HSE predicts that Ir replacing Al in wurtzite aluminum nitride (charge -1, spin 3/2, about C3v symmetry, nucleus: Ir with 4 N at 2.10 to 2.14 Å, part of the defect and with the most spin) (remark: transition-metal guests' couplings missed their lab check; much of the isotropic part may be the PAW potential's error; the PAW potential made test molecules' isotropic parts too large; the orbital term is left out, and may be large; the isotropic part lacks core polarization; in a test radical the isotropic part was over 25% off the all-electron value) has an isotropic ¹⁹³Ir hyperfine coupling a of -59.1 MHz.